crystal	symmetry	functional	reflectance (450 nm) [%]	reflectance (550 nm) [%]	reflectance (633 nm) [%]	reflectance (650 nm) [%]
Ni2Ge	P4/nmm	r²SCAN	48	60	60	60
Ti4ZnBi	Cmmm	r²SCAN	50	50	51	50
TiVFe2	Fm-3m	r²SCAN	46	50	53	54
HfTiGe2Sb2	P4mm	r²SCAN	53	53	51	49